First-principles data

crystal, case, theory, remark, result
"Σ3 (111) symmetric tilt grain boundary about the [1-10] axis in CsCl-type RuAl, with S substituting for Al", 1.62 solute atoms per nm², DFT-r2SCAN, -, d_min(S-Ru) 2.29 Å; Bader charge on the sulfur solute -0.61 e; additional expansion perpendicular to the boundary plane vs. the clean boundary 0.00 Å
S at the asymmetric 70° grain boundary (10 -6 -4 1)/(8 -6 -2 -9) in hcp Ru, "lowest arrangement found, 7.94 solute atoms per nm²", DFT-r2SCAN, the solute changed the boundary's structure; a lower structure may exist, d_min(S-Ru) 2.22 Å; average net Bader charge per S solute atom -0.55 e; average Voronoi volume per S solute atom 14.8 Å3